At the HSE06 level, silver incorporated on the tin sublattice (AgSn) in cassiterite (stannic oxide) shows a minimum Ag–O interatomic distance in charge state +1 of 2.01 Å, an Ag dopant offset from the lattice site at q = +1 of 0.00 Å, a minimum Ag–O interatomic distance in charge state 0 of 2.02 Å, an Ag dopant offset from the lattice site at q = 0 of 0.00 Å, a minimum Ag–O interatomic distance in charge state -1 of 2.12 Å and an Ag dopant offset from the lattice site at q = -1 of 0.00 Å.
At the HSE06 level, wurtzite AlN with Ca on 4.17% of the cation sites and Si on 4.17% of the cation sites (stress-free, one quasi-random Al44Ca2Si2N48 cell, single domain) (remark: not checked against measurements) shows a 33 component of the piezoelectric stress tensor e of 1.50 C/m², a 31 component of the piezoelectric stress tensor e of -0.58 C/m², a 15 component of the piezoelectric stress tensor e of -0.34 C/m² and a clamped-film piezoelectric coefficient e31,f of -1.05 C/m².
At the ωB97X-D3(BJ) level, gaseous SiMe2(NCO)⁻ (singlet, anion of: (isocyanato)dimethylsilicon) shows a center–ligand internuclear distance R(Si–C) of 1.938 Å, a d(Si–N) of 1.854 Å, an angle between two Si–C bonds of 97 degrees and a bond angle ∠(C–Si–N) of 96 degrees.
At the PBEsol ΔSCF on r²SCAN+rVV10 geometries level, a surface Ru atom (bonded to 6 Al and 4 Ru, and to C and Ga of the adsorbate; 0.2 Å above the adsorbate-free surface's top heavy atom) beside intact adsorbed GaEt3 on bare RuAl(110) (coverage 1.00 per nm²) (remark: its lab check passed, but had no case like this; partly dissociated, with a bond stretched by over 18%; at best metastable, as a reacted form is lower) shows a ΔE_B(Ru 3d5/2) relative to the substrate line of 0.24 eV.